Computed values

[Au(NO<sub>3</sub>)(OH)(H<sub>2</sub>O)<sub>2</sub>]+ in water, square planar, singlet, ligand bound by 1 O; ligand, in any protonation state: nitrate by ωB97M-V/SMD//B3LYP-D4 with no outer waters → E(HOMO) -11.339 eV, LUMO level (possibly a diffuse orbital) -1.906 eV, Gibbs energy of solvation in a continuum solvent -396.9 kJ mol⁻¹, dipole moment relative to the centre of mass 14.47 D
amorphous In-Ga-Zn oxide (In:Ga:Zn = 1:3:6), O atom (of a hydroxyl; neighbours Zn at 2.02 Å (which has 4 O), Ga at 2.10 Å (5 O), Zn at 2.28 Å (3 O); H at 0.967 Å; 0.97 Å from the defect) at interstitial H (charge -1; as a hydroxyl; nearest metals Zn at 2.3 Å, Zn at 2.5 Å, Ga at 2.6 Å, Ga at 2.6 Å and Zn at 2.7 Å) by HSE06 on r2SCAN geometries (remark: such values missed their lab check; a learned potential made the glass; it may ionize in a larger cell; metals trap two of the electrons, and in HSE06 such forms are almost never as stable as charge +1) → ¹⁷O quadrupole coupling constant (C_Q) -6.33 MHz, electric-field-gradient (EFG) asymmetry η 0.16
IrSi [Pnma, no. 62], Y diffusion by exchange with a vacancy, Ir-substitutional, in a pair with V_Ir, axes chosen so that c > a > b by RPBE on r2SCAN geometries (remark: not checked against measurements; the host rearranges differently round the pair and the lone vacancy; in the lowest pair an atom of Si has filled the Ir vacancy and left its own site empty) → binding energy of the solute–vacancy pair (positive values mean binding) 0.66 eV
ZrSiO<sub>4</sub> [I4<sub>1</sub>/amd, no. 141], defect pair of Zr-site La and an O monovacancy, charge +2, spin 1/2, about C1 symmetry, nucleus: O with 1 Si at 1.65 Å and 2 Zr at 2.19 to 2.29 Å, 2.29 Å from the atom with the most spin by hybrid DFT (HSE06) (remark: the defect's images may have set the spin's place) → isotropic hyperfine parameter a for ¹⁷O -49.8 MHz, ¹⁷O anisotropic hfi parameter (A∥ − a)/2 -51.5 MHz, C<sub>Q</sub>(¹⁷O) 3.78 MHz, EFG asymmetry (V<sub>xx</sub> − V<sub>yy</sub>)/V<sub>zz</sub> 0.81, N↑ − N↓ in the atom's Voronoi cell 0.307 electrons, N<sub>s</sub>↑ − N<sub>s</sub>↓ in the atom's PAW sphere 0.008 electrons